Computed values

crystal & space group & system & functional & remark & result \\
\hline
Mn diffusion along the [1-100] symmetric tilt boundary with a (11-21) boundary plane in hcp Ru & - & - & RPBE & the same calculation in r2SCAN missed its lab check & activation energy including any defect formation (along [1-100]) 2.96 eV; activation energy including any defect formation (along [11-2-6]) 2.96 eV; activation energy in the easiest direction minus the bulk's -1.68 eV; activation energy in the easiest direction minus the bulk's, plus the segregation energy -1.96 eV \\
Al$_{3}$Hf & No. 139 & freestanding 1.88-nm-thick (101)-oriented thin film, Al3Ti-type (D022), 21 atomic planes, Al termination on both sides, truncated 0.90 Å above the next Al layer, 300 K, transport direction [1-1-1] & r²SCAN & not checked against measurements; partly reconstructed from the ideal cut & ballistic conductance per width 9.00 G₀/nm; ballistic conductance per cross-sectional area 0.371 ×10¹⁵ S/m²; ratio to the bulk's ballistic conductance per area 0.764; ratio to the bulk's conductivity (at the same constant relaxation time) 0.611 \\
bare (101) surface of anatase TiO$_{2}$ & - & ordered monolayer of the sulfonic acid C10H5F17O3S (R-SO3H → RSO3* + H*, R = 1H,1H,2H,2H-perfluorodecyl, H* on a surface anion), molecular coverage 3.45 nm⁻², 2 per periodic cell & optB88-vdW on rev-vdW-DF2 geometries & not checked against measurements & reaction energy per molecule (from the uncoated surface and the gas, negative if favourable) -3.03 eV \\
single Na atom adsorbed on Rh(110) & - & - & transition-state theory on r2SCAN+rVV10 with PBEsol's prefactor & this method missed its lab check on barriers; the slab's magnetism may be an artefact; only a scale, as the barrier is under 3 kT & rate per path of hopping in the easiest direction (100 °C) 1.2e+11 s⁻¹; rate per path of hopping in the easiest direction (250 °C) 2.5e+11 s⁻¹; rate per path of hopping in the easiest direction (400 °C) 3.9e+11 s⁻¹ \\
an extra Ta atom in amorphous SiO2 & - & charge +1, mean over cells' lowest sites & r²SCAN & this method missed its lab check; a learned potential made the glass & distance from Ta to its nearest atom 1.87 Å \\
cubic Y2O3 & Ia-3 & F on O's site next to Zr on Y's site, charge -1, spin 1/2, on the Y site with 6 O at a mean 2.28 Å, about C1 symmetry, nucleus: O with 4 Y at 2.23 to 2.28 Å, 4.06 Å from the atom with the most spin & DD-PBE0 on HSE06 geometries & - & isotropic ¹⁷O hyperfine coupling a -14.6 MHz; axial ¹⁷O hyperfine coupling b (A∥ = a + 2b) -3.39 MHz; quadrupole coupling eQVzz/h of ¹⁷O -0.83 MHz; net spin on the atom (in its Voronoi cell) 0.062 electrons \\
initially bare α-Al2O3(1-102), after replacing 4.1 O per nm² by 2 Br each & - & 1.22 nm² cell & r2SCAN+rVV10 & a rebuilt layer, which a real surface needn't reach & mean Bader charge before the modification (lifted surface Al bonded to 2 Br of the added atoms) 2.58 e; mean Bader charge after the modification (lifted surface Al bonded to 2 Br of the added atoms) 2.50 e \\
initially clean TiN(100) surface with F added to a coverage of 8.4 × 10¹⁴ cm⁻² & - & recoil ejection of TiF from the surface, TiF launched as a whole with 10.97 eV along the outward normal, its Ti having 5 bonds to surface N and lying 1.77 Å below the outermost atom, 0.71 nm² surface cell, T = 0 K, single trajectory & r2SCAN molecular dynamics & - & largest displacement in the slab (as the TiF comes clear) 0.61 Å \\
pristine Cu(111) surface & - & reaction NH3 → NH2* + H* (dissociative adsorption), 0.88 nm² surface cell & transition-state theory on rev-vdW-DF2//r2SCAN+rVV10 & r2SCAN+rVV10 missed its lab check on barriers & log10 of the rate constant of crossing the barrier in s⁻¹ (from the adsorbed state, 300 °C) -0.1; log10 of the rate constant of crossing the barrier in s⁻¹ (from the adsorbed state, 400 °C) 1.8 \\
layered hexagonal Zn$_{0.67}$Mg$_{0.33}$O, held flat, with Si substituted on 2.08% of cation sites and 2.08% of cation sites left vacant for charge compensation & - & stress-free, Zn$_{30}$Mg$_{16}$SiO$_{48}$ SQS supercell, one configuration & HSE06 on r2SCAN+rVV10 geometries & not checked against measurements & highest filled level relative to the wurtzite phase's (aligned at the anions) -0.05 eV; lowest empty level relative to the wurtzite phase's (aligned at the anions) 0.12 eV \\
a shorted capacitor of wurtzite GaN (0001) between V-ended VN(111) electrodes & - & 8 cation planes thick, rock-salt VN strained to fit the film, single domain, planes counted from the interface that the polarization points away from & r2SCAN+rVV10 & not checked against measurements; an interface reacted & out-of-plane polar cation-anion offset in cation plane 1 1.03 Å; out-of-plane polar cation-anion offset in cation plane 2 0.67 Å; out-of-plane polar cation-anion offset in cation plane 3 0.67 Å; out-of-plane polar cation-anion offset in cation plane 4 0.67 Å; out-of-plane polar cation-anion offset in cation plane 5 0.66 Å; out-of-plane polar cation-anion offset in cation plane 6 0.67 Å \\
V_O–H complex near the m-HfO$_{2}$(001)/a-SiO$_{2}$ interface & - & 0.6 Å from interface 1 on the amorphous SiO$_{2}$ side & r²SCAN & one site in one model; a metastable level in HSE06; its rebonding leaves an atom further out short of a bond; the same calculation in HSE06 missed its lab check & transition level above valence band of monoclinic HfO2 (0/-1) 3.75 eV \\
amorphous In-Ga-Zn oxide (In:Ga:Zn = 3:2:1) & - & In atom (bonded to 4 O; to 5 O without the defect; 2.78 Å from the defect) at interstitial H (charge -1; as a hydroxyl; nearest metals Ga at 2.4 Å, In at 2.5 Å, In at 2.8 Å, In at 3.0 Å and In at 3.6 Å) & r²SCAN & not checked against measurements; a learned potential made the glass; it may ionize in a larger cell; metals trap two of the electrons, and in HSE06 such forms are almost never as stable as charge +1; without the cell's charged background, about 0.2 eV higher per unit of positive charge; with the core hole its sign may differ & initial-state In 1s binding-energy shift (relative to its element's mean in the defect-free film) 0.32 eV; initial-state In 1s binding-energy shift (relative to the same atom without the defect) 0.14 eV \\
adsorbate-free Mo(110) & - & C atom (bonded to H, 2 C and Mo; one of 4 alike) of intact adsorbed Mo(C6H6)2, adsorbate coverage of 0.89 per nm² & r2SCAN ΔSCF on r2SCAN+rVV10 geometries & its lab check passed, but had no case like this; partly dissociated, with a bond stretched by over 18% & core-level C 1s binding energy (from the Fermi level, calibrated to one measured line) 283.98 eV \\
O interstitial near the Al$_{2}$O$_{3}$/4H-SiC(0001) interface & - & 0.4 Å into the amorphous Al2O3 from interface 2, the C face, (000-1), of 4H-SiC against Al2O3, bonded to 1 C + 2 Si at charge +2, bonded to 1 Al + 1 C at charge -2, Fermi level at the VBM of 4H-SiC, against O2 molecules & r²SCAN & one site in one model; not checked against measurements & formation energy (charge +1) -1.46 eV; formation energy (charge 0) -2.14 eV \\
SiF$_{3}$I(ads) → SiF$_{2}$I(ads) + F(ads) on tetragonal MoSi$_{2}$(110) (Mo/Si termination) & - & - & rev-vdW-DF2 & this method missed its lab check; only an estimate, as no saddle converged & activation barrier from the adsorbed reactant 0.47 eV; energy of the transition state relative to the gas-phase reactant -0.33 eV \\
splitting of surface-bound Ta(CH$_{3}$OH)(CH$_{3}$O)$_{2}$(NH$_{2}$) into surface-bound Ta(CH$_{3}$O)$_{2}$(NH$_{2}$) and CH$_{3}$OH on the nitrogen-terminated (10-11) face of the epsilon phase of TaN & - & - & optB88-vdW//rev-vdW-DF2 & the same calculation in rev-vdW-DF2 missed its lab check & activation barrier from the adsorbed reactant 0.34 eV \\
halite-structured Al$_{0.67}$Sc$_{0.33}$N with a cation-site Zn occupancy of 8.33% and an anion-site O occupancy of 8.33% & - & stress-free, Al$_{28}$Sc$_{16}$Zn$_{4}$N$_{44}$O$_{4}$ SQS supercell, one configuration & LDA & not checked against measurements & lattice constant a 4.196 Å \\
quartz (SiO$_{2}$) & No. 154 & (Ga$_{Si}$ + Zr$_{Si}$) complex, M$_{tot}$ = 1 μ_B at q = 0, M$_{tot}$ = 0 μ_B at q = -1 & r²SCAN & the pair isn't bound at some charges; such values missed their lab check & effective phonon energy (charge 0, along the 0/-1 configuration coordinate) 21 meV; relaxation energy (charge -1, from the geometry of charge 0) 1.40 eV; Huang Rhys factor (charge -1, from the geometry of charge 0) 47; effective phonon energy (charge -1, along the 0/-1 configuration coordinate) 24 meV; emission width at 0 K (electron capture at charge 0) 0.65 eV \\
Zn_Ni substitutional defect at the (011) twin boundary in MnP-type NiSi & - & one segregated atom for every 0.66 nm² of boundary & RPBE & not checked against measurements & Rice-Wang change in the work of separation per solute atom (negative if embrittling) (solute left where the cleavage finds it) -0.46 eV \\
amorphous In-Zn oxide (In:Zn = 1:5) & - & O atom (bonded to 4 Zn; 2.92 Å from the defect) at an O vacancy holding one H (charge -1; as H on metal; the missing O was bonded to 1 In and 3 Zn; nearest metals Zn at 1.8 Å, Zn at 2.0 Å, Zn at 2.2 Å, In at 2.7 Å and Zn at 3.0 Å) & r²SCAN & such values missed their lab check; a learned potential made the glass; it may ionize in a larger cell; metals trap two of the electrons, and in HSE06 such forms are almost never as stable as charge +1; includes a lasting rearrangement of the glass & quadrupole coupling C_Q of ¹⁷O 2.67 MHz; field-gradient asymmetry η 0.26 \\
Zn$_{4}$SeS$_{3}$ & No. 215 & As$_{i}$, ordered phase of the alloy & r2SCAN with HSE06 band edges & a lower state may be missing; the host's gap may be too narrow & transition level above valence band (+1/0) 1.30 eV; transition level below conduction band (+1/0) 1.74 eV; transition level above valence band (0/-1) 2.14 eV; transition level below conduction band (0/-1) 0.89 eV \\
Pd2Al3 & P-3m1 & free-standing 1.25 nm diameter [0001] nanowire, 40 atoms per repeat, as Al24Pd16, 300 K, current along the wire & PBEsol on rescaled r2SCAN geometries & not checked against measurements & ballistic conductance 7.92 G₀; ballistic conductance per cross-sectional area 0.500 ×10¹⁵ S/m²; ratio to the bulk's ballistic conductance per area 1.09; ratio to the bulk's conductivity (at the same constant relaxation time) 0.761 \\
monoclinic ZrO$_{2}$ & No. 14 & Pt$_{Zr}$, charge -3, spin 1/2, about C1 symmetry, nucleus: O with 3 Zr at 2.10 to 2.19 Å and 1 Pt at 2.33 Å, 2.33 Å from the atom with the most spin & HSE06 & this charge is never the stable one & net p spin on the atom (in its PAW sphere) 0.117 electrons \\
WF$_{6}$ on amorphous Ta$_{2}$O$_{5}$ with 4.7 OH/nm² & - & coverage 0.79 × 10¹⁴ cm⁻², molecular state & r2SCAN+rVV10 & one small patch, and a learned potential made the glass; the surface is metastable, as it has a lower form & deformation energy of the surface 0.75 eV; deformation energy of the adsorbate 1.56 eV; interaction energy of the deformed adsorbate and surface -3.50 eV; nonlocal dispersion term of the adsorption energy -0.37 eV \\
wz-CdSe (P6_3mc) with Ga substituting on 6.25% of the Cd sites, 1.1×10²¹ cm⁻³ & - & ordered neutral dopants, r2SCAN+rVV10 lattice parameters of the pristine host, spin-orbit coupling neglected & r²SCAN & not checked against measurements & shift on doping of the lowest level into which the conduction band edge splits -0.288 eV; spectral weight of the lowest level into which the conduction band edge splits 84 %; shift on doping of the second-lowest level into which the conduction band edge splits 0.812 eV; spectral weight of the second-lowest level into which the conduction band edge splits 14 % \\
a-InZnO (In:Zn = 1:1) & - & O atom (bonded to 2 In and 2 Zn; 3.76 Å from the defect) at an O vacancy (charge +2; the missing O was bonded to 1 In and 2 Zn; nearest metals Zn at 2.0 Å, Zn at 2.1 Å, In at 2.2 Å, Zn at 3.4 Å and Zn at 3.6 Å) & r²SCAN & such values missed their lab check; a learned potential made the glass & quadrupole coupling C_Q of ¹⁷O 2.39 MHz; field-gradient asymmetry η 0.84 \\
Ga-on-Si substitution near the Si$_{3}$N$_{4}$/polar GaN interfaces & - & Ga-face (0001) GaN/a-Si$_{3}$N$_{4}$ interface 1, site 1.7 Å into the Si$_{3}$N$_{4}$, bonded to 4 N & r²SCAN & one site in one model; one charge is only metastable; the glass itself may hold the carrier; the same calculation in HSE06 missed its lab check & transition level above valence band of GaN (0/-1) 0.29 eV \\
HfZrO4 & Pc & C on O's site, on the O site with 2 Hf + 2 Zr neighbours at a mean 2.19 Å, net spin 1 μB at charge +5 and 0 μB at charge +4 & DD-r2SCAN & it has rearranged away from the named sites; one charge is never the lowest (negative U); an unsure charge correction; a lower structure may be missing; such values missed their lab check & vertical emission energy if radiative (electron capture at charge +5) 2.53 eV; vertical photoionization energy (electron release from charge +4) 5.77 eV \\
Mo$_{3}$Si & No. 223 & Cr$_{3}$Si-type, (001)[010] shear, other stress components relaxed & r²SCAN & - & true shear stress (at 21% shear strain) 20.6 GPa; true shear stress (at 24.5% shear strain) 21.9 GPa; true shear stress (at 28% shear strain) 23.0 GPa \\
Ti substituting for Ru at the Σ9 (221)[1-10] symmetric tilt grain boundary in CsCl-type RuAl & - & one solute atom per 0.80 nm² & r²SCAN & not checked against measurements; the fracture surfaces are metastable & Rice-Wang change in the work of separation per solute atom (negative if embrittling) (solute at its most stable site on either fracture surface) -0.25 eV; change in the work of separation per area (solute at its most stable site on either fracture surface) -0.05 J/m²; free-surface segregation energy from a substitutional site in bulk RuAl (negative if bound) (solute at its most stable site on either fracture surface) -1.19 eV \\
Ge-I & - & Os$_{Ge}$, charge-state-specific ground-state geometry & DD-r2SCAN & - & relaxation volume (charge 0) -3.1 Å³; slope of the formation energy with tensile biaxial strain in the (001) plane (charge 0) 19 meV/%; slope of the formation energy with tensile strain under uniaxial stress along [110] (charge 0) 9 meV/% \\